Computed values

crystal & symmetry & theory & shear modulus μ [GPa] & elastic modulus (E) [GPa] & experiment \\
\hline
Mo3CrRh11Pt & Pmm2, #25 & r²SCAN & 132 & 341 & - \\
BaLu2S4 & Pnma & r²SCAN & 39 & 98 & - \\
Co2NiCu5 & R-3m, #166 & r²SCAN & 69 & 184 & - \\
Ti2Fe2CuSb2 & R3m & r²SCAN & 42 & 113 & - \\
Tl2Ti2O7 & Fd-3m, #227 & r2SCAN+U+rVV10 & 51 & 139 & - \\
Th2ZrNbSb2 & Immm, #71 & r²SCAN & 42 & 112 & - \\
zinc-blende LiBr & - & r²SCAN & 7 & 20 & LiBr (NaCl structure, Fm-3m): shear modulus = 15.02 GPa (polycrystal, 298 K, Voigt-Reuss-Hill average of single-crystal constants, from single-crystal elastic constants), Young's modulus = 37.67 GPa (polycrystal, 298 K, Voigt-Reuss-Hill average of single-crystal constants, from single-crystal elastic constants) \\
protoenstatite (MgSiO3) & - & r²SCAN & 70 & 174 & shear modulus = 63 GPa (protoenstatite, 298 K, isotropic average); MgSiO3 (phase not stated): Young's modulus = 90 GPa (ceramic) \\
Ta2ReMn & Fm-3m, #225 & r²SCAN & 138 & 354 & - \\
ZnCO3·5H2O & P-1, #2 & r2SCAN+rVV10 & 16 & 40 & - \\
Ba2Fe3O7 & P-421m, #113 & r²SCAN & 24 & 65 & - \\
Ca3MgFe4(CO3)10 & P1, #1 & r2SCAN+U & 17 & 47 & - \\
Ti2TcO6 & Pbcn, #60 & r²SCAN & 95 & 250 & - \\
BaB2C4 & Ama2, #40 & r²SCAN & 65 & 166 & - \\
SnAt2 & P-3m1, #164 & r²SCAN & 6 & 15 & - \\
HgSc5Cr5F30 & I-4, #82 & r2SCAN+U & 47 & 122 & - \\